DFT results

According to DFT-r2SCAN, Nd₂Ni₂Cd (P4/mbm) has a distance between nearest nickel atoms of 2.42 angstrom, a nearest-neighbour Nd–Ni distance of 2.90 angstrom and a nearest-neighbour Ni–Cd distance of 3.01 angstrom. According to DFT-r2SCAN, FeCo (Imma) has a width of the photon-energy range with hyperbolic dispersion of 0.00 eV and an average interband dielectric loss factor ε″ over the 800–2500 nm band of 15. At the r2SCAN+U+rVV10 shifted to the HSE06 gap level, Ba₂CoCl₆ (P2₁/c) shows a threshold energy for direct absorption of 1 per micrometer of 4.47 eV, a computed blueshift of the absorption onset from the bandgap of 0.19 eV, a threshold energy for direct absorption of 10 per micrometer of 5.94 eV, an absorption coefficient at 589 nm from direct transitions of 0.00 per μm and an ideal solar cell efficiency η (thickness L = 0.5 μm, direct absorption) of 0.0 %. At the DFT-r2SCAN level, Ca₂AgSi₂ (C2/m) shows a C11 of 100 GPa, a C12 of 41.7 GPa, a C13 of 34.4 GPa, a C22 of 125 GPa, a C23 of 29.6 GPa and a C33 of 106 GPa. According to DFT-r2SCAN, Ag₂MgZr₂F₁₄ (C2/m) has an energy above the convex hull of 3 meV per atom, an energy of cohesion of 4.79 eV per atom and a density ρ of 4.20 g/cm³. At the r2SCAN shifted to the HSE06 gap level, Cu3(PO4)2 (P21/c) shows a refractive index (589 nm, 28° from c) of 1.89, a RI at 589 nm (along b) of 1.92 and a refractive index n at 49° from [100] (λ = 589 nm) of 1.95. According to DFT-r2SCAN, SrP₂O₆ (strontium metaphosphate) (P2₁) has a nearest-neighbour P–O distance of 1.49 angstrom and a nearest-neighbour Sr–O distance of 2.50 angstrom. According to DFT-HSE06, LaAcNpN₄ (I4mm) has a computed bandgap energy of 2.03 eV. According to r2SCAN+rVV10, La₃ZnN (P4/mbm) has a computed bandgap energy of 0.00 eV. According to r2SCAN+rVV10, AgTe₂Se (I4/mmm) has a free-carrier plasma energy without interband screening of 6.98 eV, a minimum unscreened plasma energy over polarizations of 6.41 eV, a lowest volume plasmon energy E_p of 3.09 eV, an energy width of the transparent range above the plasmon of 0.00 eV, a negative of the ratio of the real to the imaginary part of the permittivity at 633 nm of 3.5 and an absorptance averaged over the solar spectrum in the opaque limit of 16 %. At the r2SCAN+rVV10 level, C₁₀H₂₄Cl₄CuN₄S₂ (P-1) shows a shear modulus of elasticity of 7.9 GPa, a Young's modulus of 20.5 GPa, a negative ratio of transverse to axial strain of 0.30, a density ρ of 1.71 g/cm³, a hydrostatic bulk modulus of 13.9 GPa and a universal anisotropic index of 9.2. At the r2SCAN+U level, Nb₉MoO₂₅ (C2) shows a Bader volume averaged over Nb sites of 9.5 Å3, a Bader volume averaged over Mo sites of 10.3 Å3 and a Bader volume averaged over O sites of 15.1 Å3.